DFT results

Formula, Symmetry, Case, Functional, Result
AgPd4, "R-3m, rhombohedral", uniaxial strain ε = -2% along [11-20], r2SCAN, E_strain 3.037 meV atom⁻¹; axial stress under uniaxial loading (tensile positive) -3.351 GPa
Sc3Te2Se2, "C2/m, monoclinic", -, r²SCAN+rVV10, calculated electronic band gap 0.00 eV
PtNb2W, "Amm2, orthorhombic", -, PET-MAD-S 1.6 (machine-learned potential), ΔH_f -0.21 eV atom⁻¹
SiGe2N4, "P2_1/m, monoclinic", -, PBEsol, calculated electronic band gap 2.89 eV